GeV4Se8 [I-4m2] by r²SCANh (remark: the magnetic order is undecided) -> net spin moment 0.00 μB per atom
CaNiIn4 [Cmcm] by r²SCAN+rVV10 -> net spin moment 0.00 μB per atom
ZrSnSe4 [P2/m] by HSEsol -> net spin moment 0.00 μB per atom
Ca8HfSn15O40 [Cm] by HSE06 -> net spin moment 0.00 μB per atom
NbPtSi [Pnma] by r2SCAN -> net spin moment 0.00 μB per atom
Lu3SbO7 [Cmcm] by r²SCAN+rVV10 -> net spin moment 0.00 μB per atom
SmNi4Si [Cmmm] by r2SCAN (remark: 4f moments left out) -> net spin moment 0.00 μB per atom
ZnSc11W12O48 [P1] by r²SCAN+U (remark: the magnetic order is undecided) -> net spin moment 0.01 μB per atom